Calculated properties

Task: estimate the r²SCAN+rVV10 result for an antipolar Pbca Hf<sub>0.5</sub>Zr<sub>0.5</sub>O<sub>2</sub> (211) slab in vacuum (5 cation layers) (indexed on a 10.0 × 5.2 × 5.1 Å cell, Hf and Zr in alternate planes, bare) (remark: not checked against measurements).
Answer: mean bond length in cation layer 1 (counted from the face with the higher vacuum level) 2.118 Å, mean bond length in cation layer 2 (counted from the face with the higher vacuum level) 2.140 Å, mean bond length in cation layer 3 (counted from the face with the higher vacuum level) 2.141 Å, mean bond length in cation layer 4 (counted from the face with the higher vacuum level) 2.140 Å and mean bond length in cation layer 5 (counted from the face with the higher vacuum level) 2.118 Å

Task: estimate the transition-state theory with Eckart tunneling on ωB97M-V//ωB97X-D3(BJ) result for the gas-phase conversion of SiHCl<sub>3</sub> to SiCl<sub>3</sub>NHC(CH<sub>3</sub>)<sub>3</sub> via protonolysis by (CH<sub>3</sub>)<sub>3</sub>CNH<sub>2</sub> with release of H<sub>2</sub> (remark: this method missed its lab check on rates).
Answer: log10 of the rate constant in cm³ molecule⁻¹ s⁻¹ (100 °C, high-pressure limit) -34.5, log10 of the rate constant in cm³ molecule⁻¹ s⁻¹ (200 °C, high-pressure limit) -30.6, log10 of the rate constant in cm³ molecule⁻¹ s⁻¹ (300 °C, high-pressure limit) -28.0 and log10 of the rate constant in cm³ molecule⁻¹ s⁻¹ (400 °C, high-pressure limit) -26.1